Simulation summary

compound, space group, system, method, result
TiCo7, "P-6m2, #187", -1.5% isotropic strain within the (0001) plane, DFT-PBEsol, a-axis length 4.902 Å; unit cell dimension c 4.054 Å; theoretical density 9.062 g/cm³; average nearest-neighbor distance 2.416 Å; minimum first-shell distance around Co 2.372 Å; distance from Co to its farthest first-shell neighbor 2.530 Å
Pd6MnNiS8, P2/m, +1% uniaxial strain along [100], BEEF-vdW, magnetic moment 0.23 μB/atom
Ca2GeSb2, Cmc21, -, hybrid DFT (HSE06), ΔEf -0.70 eV per atom
NbRh, Pmma, -, PET-OMAD-S (machine-learned potential), compression modulus 215 GPa